DFT results

Mn2Ni3Au3 [Pmmm]
functional: DFT-PBEsol
K0: 184 GPa

Mn4YBaP4 [P4/mmm]
functional: DFT-HSE06
remark: doubtful
K0: 58 GPa

AuCu2Ag [P4/mmm]
functional: HSE12s
K0: 112 GPa

MnAgO2 [P-1]
functional: DFT-PBEsol
K0: 120 GPa

CoSrSb [P6_3/mmc]
functional: DFT-HSE06
remark: doubtful: the run may have ended in a false, metastable or unconverged electronic or spin state
K0: 65 GPa

In3Al2N2As3 [Imm2]
functional: PET-MAD-S 1.6+D3(BJ) (machine-learned potential)
K0: 90 GPa

Ni2CoTi [P4/mmm]
functional: SevenNet-0 (machine-learned potential)
K0: 184 GPa

AlTi4C2O [P-6m2]
functional: HISS
K0: 197 GPa

ordered YIn0.75Ga0.25O3 [P-1]
functional: MACE-MPA-0 (machine-learned potential)
K0: 154 GPa

Ir2VYSb2 [Pmn2_1]
functional: PET-MAD-S 1.6 (machine-learned potential)
K0: 125 GPa

ordered Mg0.5Cd0.5Se [Amm2]
functional: DFT-PBEsol
K0: 25 GPa

CoCsS2 [R3m]
functional: DFT-r2SCAN
K0: 69 GPa